{"formula": "LaMnNP", "sg": "P4/nmm", "case": "antiferromagnetic order between adjacent (110) planes", "xc": "TM", "net magnetic moment [μB per atom]": 0.00}
{"formula": "Ag2SnSSe2", "sg": "Cmc21", "xc": "HSE", "computed band gap [eV]": 0.92}
{"formula": "PbSnTe2", "sg": "P4/mmm", "case": "-1.5% (001) biaxial strain", "xc": "r²SCAN", "energy relative to the unstrained cell [meV/atom]": 6.482, "mean in-plane stress, positive in tension [GPa]": -2.128}
{"formula": "MoWTl2O8", "sg": "Pmmm", "xc": "PET-OMat-S (machine-learned potential)", "remark": "doubtful: it relaxed to a cell whose proportions differ from the given one's by over 8%", "energy relative to the Immm order [meV/atom]": 3.491}